DFT results

As measured, unstrained V2O5 (Pmmn) has a static permittivity of 13.84. At the r2SCAN+D3(BJ) level, alpha-vanadium pentoxide (biaxially strained by +3% in the (100) plane, cell otherwise fixed) shows a static dielectric constant of 18.
At the PET-MAD-S 1.6 (machine-learned potential) level, AuLi4NI2 in Immm, no. 71 shows a volume of 21 Å³ per atom.
According to PET-OMat-S (machine-learned potential), MoNi2 in Fd-3m has a formation energy of 0.0 eV per atom.
At the HSE06 level, CdZnTe2 in Pmm2 (+2% biaxial strain in the (001) plane, other dimensions held) shows a calculated band gap of 1.6 eV.
According to PBEsol, CdLiRbSeS in C2221, no. 20 has a mean electronic relative permittivity of 4.939 and a long-wavelength refractive index (mean over directions) of 2.222.
At the r2SCAN level, Mn2MoO6 in P-31m, no. 162 (remark: without LO-TO splitting) shows a highest zone-center phonon of 560 cm⁻¹.
At the r2SCAN level, Zn2SnSiBiAs3 in P1 (remark: without LO-TO splitting) shows a highest zone-center phonon of 363 cm⁻¹.
At the PBEsol level, MgPb3Se4 in P4/mmm, no. 123 (remark: without LO-TO splitting) shows a highest zone-center phonon of 217 cm⁻¹.
At the PET-OMat-S (machine-learned potential) level, AgCu3Cs4 in Pmm2, no. 25 (biaxially strained by +2% in the (001) plane, cell otherwise fixed) shows an energy relative to the unstrained cell of 2.539 meV/atom and a mean in-plane stress, positive in tension of 0.466 GPa.
According to PBEsol, Ca3AsBr3 in Pm-3m, no. 221 has a formation energy of -1.9 eV per atom.
At the r2SCAN level, Mg3BN3 (magnesium boron nitride) in P63/mmc, no. 194 shows a calculated smallest direct gap of 1.819 eV.
According to r2SCAN, PbMnO3 in R-3, no. 148 has a largest spin moment on one atom of 2.593 μB.
According to PET-OMAD-S (machine-learned potential), GaIn3YN5 in R3m, no. 160 has a bulk modulus of 131 GPa.
According to PET-MAD-S 1.6 (machine-learned potential), Mg2HfZrAu4 in P4/mmm has a shear modulus (Hill average) of 18.80 GPa, a Young's modulus (Hill average) of 52.60 GPa, an elastic constant C11 of 121.6 GPa, an elastic constant C12 of 63.34 GPa, an elastic constant C13 of 78.03 GPa and an elastic constant C33 of 99.57 GPa.
According to GFN1-xTB (tight binding), Al3GaNAs3 in P3m1, no. 156 has a volume of 20 Å³ per atom.
At the HSE06 level, ordered Ge0.5Si0.5C in P-4m2, no. 115 (under 5 GPa) shows a calculated smallest direct gap of 2.669 eV.
According to PET-OMat-S (machine-learned potential), Sc2SiTe in R-3m, no. 166 has a bulk modulus of 66 GPa.
At the HSE06 level, Y2ScInN4 in Pmm2 shows a calculated band gap of 1.9 eV.
At the rVV10 level, GaSbSeTe2 in C2/m, no. 12 shows a lowest optical phonon at the zone centre (negative if imaginary) of 21.16 cm⁻¹.
At the HSE12 level, Sc2GaAlN4 in P4/mmm (at 1.5 GPa) shows a volume of 10 Å³ per atom.
Experimentally, CuAlS2 (I-42d) has a band gap of 3.45 eV. At the RS-DDH level, CuAlS2 in R-3m shows a calculated band gap of 2.8 eV.
At the r2SCAN level, AlZn2MgCa in I-4m2, no. 119 (biaxially strained by -1.5% in the (001) plane) shows a lattice constant a of 4.219 Å, a lattice constant c of 11.38 Å, a density of 3.642 g/cm³, a mean distance to the nearest neighbour of 2.689 Å, a shortest distance from Zn to its first shell of neighbours of 2.451 Å and a longest distance from Zn to its first shell of neighbours of 2.659 Å.
According to r2SCAN, ZnMgSSe in P63mc, no. 186 (under 4 GPa) has a change in volume of -5.501 %.
According to PET-OMat-S (machine-learned potential), InPd in P6/mmm, no. 191 has a lowest optical phonon at the zone centre (negative if imaginary) of 51.96 cm⁻¹.